Simulation summary

Formula; Space group; Case; Functional; Remark; Result
MnPd4Al5 (1 1 0) surface; P4/mmm; film thickness 8.5 Å; DFT-PBEsol; -; "DOS near EF (about ±0.2 eV) 0.466 states/eV per atom; spin polarization near the Fermi level -15.91 %; max. atomic spin moment ms 2.999 μB"
Au6Cu7; R-3m; -; DFT-PBEsol; -; compression modulus 165 GPa
Ti2ZnN; P63/mmc; B substituting for N, 1 in 8; MACE-MPA-0 (machine-learned potential); -; substitution energy 2.99 eV
CaBi; P63/mmc; (10-10) surface, 16.8 Å film; SG4; doubtful: it includes the strain energy of another functional's geometry; surface formation energy 0.57 J m⁻²
Zn8S6TeSe; Pm; -; Stillinger-Weber (force field); -; "Voigt–Reuss–Hill shear modulus 31.83 GPa; polycrystalline Young's modulus (Hill) 85.41 GPa; maximum zone-centre vibrational frequency of the computational cell 457.6 1/cm; E_mix (ref. Zn4S3Te and Zn4S3Se, both R3m) 2.005 meV per atom; VRH Poisson's ratio 0.342; longitudinal sound velocity vl (polycrystalline) 5.435 km/s"
Ni2VP3 (1 1 0) surface; Pmc2_1; film thickness 9.0 Å; DFT-r2SCAN; -; DOS near EF (about ±0.2 eV) 0.494 states/eV per atom
SrTa2V2O11; Cm; Nb at the Ta position (Nb_Ta) (site 2 of 2), 1 out of 4; DFT-r2SCAN; -; "unit-cell parameter a 9.528 Å; unit-cell edge length b 5.549 Å; unit-cell edge length c 9.512 Å; mean dopant-site bond length (CN = 6) 1.981 Å; atomic volume change ΔΩ/Ω0 0.004 %"
Hf4PdCu; Cmmm; Fe at the Cu position (Fe_Cu), 1 out of 6; DFT-r2SCAN; -; substitution energy 0.82 eV